{"compound": "hydroxylated monoclinic HfO2(-111), with 2.3 terminal OH and 2.3 bridging OH per nm²", "system": "surface Hf atom (bonded to 6 O, and to O of the adsorbate; 1.8 Å below the adsorbate-free surface's top heavy atom) beside intact adsorbed HCOOH, coverage 0.76 per nm²", "method": "r2SCAN ΔSCF on r2SCAN+rVV10 geometries", "remark": "its lab check passed, but had no case like this; at best metastable, as a reacted form is lower; less sure for a transition metal in a compound", "Hf 4f7/2 core-level shift with respect to the substrate line [eV]": 0.23, "initial-state contribution to the Hf 4f7/2 core-level shift relative to the substrate peak [eV]": 0.14, "ΔBE_final(Hf 4f7/2) vs. substrate peak [eV]": 0.09}